First-principles data

We ran rev-vdW-DF2 on CrNb3Ti2N6 (P3m1) and found that its density of states within about 0.4 eV of the Fermi energy is 0.435 states/eV per atom, its spin polarisation near the Fermi level is -0.98 % and its largest local magnetic moment (spin contribution) is 2.156 μ_B.

When Ge3Cd3STe5 (Pmmm) is calculated with PBE (remark: doubtful), the density of states within about 0.4 eV of the Fermi energy is 0.143 states/eV per atom.

When WNbTe4 (Pmn21) (biaxially strained by +1.2% in the (100) plane) is calculated with PBE, the density of states within about 0.4 eV of the Fermi energy is 0.379 states/eV per atom.

When SnMoSe4 (P21/m) (+3% shear strain between [010] and [100]) is calculated with PBE+D3(BJ), the density of states within about 0.4 eV of the Fermi energy is 0.355 states/eV per atom, the strain-induced change in total energy is 2.664 meV/atom and the stress in shear is 1.219 GPa.

When Ta4AlTe4Se4 (F-43m) is calculated with PBEsol (remark: doubtful: the average over energy may be far from the value at the Fermi level itself, and can even change the other way), the density of states within about 0.4 eV of the Fermi energy is 0.583 states/eV per atom.

When AlB5Sb6 (P-62m) is calculated with r²SCAN+rVV10, the density of states within about 0.4 eV of the Fermi energy is 0.111 states/eV per atom.

When Rh6ScC2S2 (Pm) (biaxially strained by +1% in the (100) plane) is calculated with TPSS, the density of states within about 0.4 eV of the Fermi energy is 0.572 states/eV per atom.

We ran LDA on SnGe7C4 (Cm) and found that its density of states within about 0.4 eV of the Fermi energy is 0.124 states/eV per atom.